First-principles data

bismuth monotelluride (space group F-43m) by PET-MAD-S 1.6 (machine-learned potential) => energy difference ΔE vs. the rock salt (B1) structure 385.7 meV atom⁻¹